Simulation summary

We ran Boltzmann equation in PET-MAD, on a structure that the potential relaxed and DFT didn't on Sn13Te10S3 (No. 146) (temperature: 300) and found that its share of the lattice thermal conductivity that is tunnelling between modes at 300 K by the Boltzmann equation in a learned potential is 36.05 %, its share of the heat-carrying phonons' scattering that is by four-phonon collisions at 300 K by the Boltzmann equation in a learned potential is 6.8 %, its free path beyond which half of the heat is carried at 300 K by the Boltzmann equation in a learned potential is 18.6 nm, its lattice thermal conductivity along a at 300 K by the Boltzmann equation in a learned potential is 0.99 W/(m K), its lattice thermal conductivity along b at 300 K by the Boltzmann equation in a learned potential is 0.99 W/(m K) and its lattice thermal conductivity along c at 300 K by the Boltzmann equation in a learned potential is 0.71 W/(m K).